| Formula | Symmetry | Case | Functional | Result |
|---|---|---|---|---|
| intermetallic RuNi2Cu3 | Pm | - | PBEsol+DMFT | maximum dynamically screened moment of a d shell in the paramagnetic state 0.311 μ_B; largest instantaneous d-electron local moment 1.543 μ_B; m*/m_band 1.538 |
| intermetallic Mn3Co | P4/mmm | (110) surface plane, 5.9 Å thick | PBEsol+DMFT | maximum dynamically screened moment of a d shell in the paramagnetic state 3.435 μ_B; largest instantaneous d-electron local moment 3.616 μ_B |
| K4RhO5 (potassium rhodium oxide) | I4 | iron at the rhodium position, site fraction 1/4 | PBEsol+DMFT | maximum dynamically screened moment of a d shell in the paramagnetic state 2.440 μ_B; largest instantaneous d-electron local moment 2.780 μ_B |
| Co2TeO3Cl2 | P21/m | sheet, 2 layers | PBEsol+DMFT | maximum dynamically screened moment of a d shell in the paramagnetic state 2.882 μ_B; largest instantaneous d-electron local moment 2.905 μ_B |
| Hf3 Se9 Te1 V2 | P3m1 | neutral hafnium-on-vanadium antisite (next to 3 Se and 3 Te), 45-atom host supercell | PBEsol+DMFT | maximum dynamically screened moment of a d shell in the paramagnetic state 1.550 μ_B; largest instantaneous d-electron local moment 2.295 μ_B |
| intermetallic RuCo2Ga4 | I4/mmm | - | PBEsol+DMFT | maximum dynamically screened moment of a d shell in the paramagnetic state 0.211 μ_B; largest instantaneous d-electron local moment 1.416 μ_B; m*/m_band 1.435 |
| intermetallic CoNi2AgAl4 | P4/mmm | neutral nickel-on-silver antisite, 32-atom host supercell | PBEsol+DMFT | maximum dynamically screened moment of a d shell in the paramagnetic state 0.394 μ_B; largest instantaneous d-electron local moment 1.351 μ_B |
| TiCrAlC (titanium chromium aluminum carbide) | P-6m2 | neutral aluminum-on-chromium antisite, 32-atom host supercell | PBEsol+DMFT | maximum dynamically screened moment of a d shell in the paramagnetic state 0.657 μ_B; largest instantaneous d-electron local moment 2.018 μ_B |